DFT results

Na2SrZn2O4 (C2/m) by DFT-r2SCAN → Sr NQCC (absolute value) 60.0 MHz, highest Sr NQR frequency 9.62 MHz, zinc electric field gradient (V_zz) -12.0 ×10²¹ V/m², asymmetry parameter of the electric field gradient at Zn 0.12, Zn NQCC (absolute value) 35.5 MHz, highest Zn NQR frequency 10.6 MHz